Simulation summary

Q: What does transition-state theory on ωB97M-V//r2SCAN+rVV10 give for the reaction O-[C5H15N2Si]* + Ru(EtCp)2 → O-Ru(EtCp)* + [C5H15N2Si]EtCp (Ru(EtCp)2 = bis(ethylcyclopentadienyl)ruthenium) at a full inhibitor layer of tris(dimethylamino)(methyl)silane (bound by SiMe(NMe2)3 + H* → SiC5H15N2* + C2H7N; 0.7 per nm²) on methylated amorphous SiO2 (a model of SiOCH), with 2.8 Si-CH3 and 1.4 OH per nm² (1.45 nm² cell, gas at 10 Pa) (remark: not checked against measurements; from a constrained structure, not a true saddle; one patch of a glass that a learned potential made; the final products' energy is unknown; the slab may have a lower form; with estimated vibrations)?
A: The log10 of the net rate per site in s⁻¹, ignoring competing reactions (150 °C) is -44.2, the log10 of the net rate per site in s⁻¹, ignoring competing reactions (250 °C) is -36.0 and the log10 of the net rate per site in s⁻¹, ignoring competing reactions (350 °C) is -30.4.